First-principles data

| formula | case | theory | remark | Cu 2p3/2 core-level binding energy relative to E_F (calibrated against one experimental peak) [eV] | Cu 2p3/2 chemical shift referenced to the substrate's own Cu 2p3/2 line [eV] |
|---|---|---|---|---|---|
| adsorbate-free Cu(111) | surface Cu atom (bonded to 9 Cu, and to Al of the adsorbate; level with the adsorbate-free surface's top heavy atom; one of 3 alike) beside the adsorbed product of the step AlMe2* → AlMe* + Me* (earlier: AlMe3 monomer dissociates at its bond to Me), surface concentration Γ = 1.14 nm⁻² | RPBE ΔSCF on r2SCAN+rVV10 geometries | its lab check passed, but had no case like this; the product may have lower forms | 932.95 | 0.14 |